Simulation summary

formula & system & functional & remark & result \\
\hline
the reaction SiCl2* → SiCl* + Cl* on Mo(110) precovered with 14.3 Si per nm² & 1.12 nm² cell & optB88-vdW//rev-vdW-DF2 & the same calculation in rev-vdW-DF2 missed its lab check on clean surfaces' barriers; the surface itself rearranges; the layer rearranges into a higher form than its reference, and a lower one may exist & activation barrier from the adsorbed reactant 0.76 eV \\
the reaction Ru(tmm)(CO)3* → Ru(CH2C(CH)CH2)(CO)3* + H* on Ru(0001) precovered with 5.0 O per nm² & 1.59 nm² cell, tmm: trimethylenemethane & optB88-vdW//rev-vdW-DF2 & the same calculation in rev-vdW-DF2 missed its lab check on clean surfaces' barriers & activation barrier from the adsorbed reactant 0.37 eV; energy of the transition state relative to the gas-phase reactant -2.00 eV; energy of the transition state less that on the clean surface, both relative to the gas 0.73 eV \\
surface step SiH$_3$OC(CH$_3$)(CHC(CH$_3$)(O))* → SiH$_2$OC(CH$_3$)(CHC(CH$_3$)(O))* + H* on the Rh(211) surface & - & optB88-vdW//rev-vdW-DF2 & the same calculation in rev-vdW-DF2 missed its lab check; a lower, chelated state may have been missed; it probably has a faster way to split; the saddle is mainly another motion than the bond's breaking & activation barrier from the adsorbed reactant 0.12 eV \\
reaction Al(N(CH3)2)2(EtCp)* → Al(N(CH3)2)(EtCp)* + N(CH3)2* on Al/Co-terminated CoAl(110) & - & RPBE//rev-vdW-DF2 & - & activation barrier from the adsorbed reactant 1.22 eV; energy of the transition state relative to the gas-phase reactant 0.57 eV \\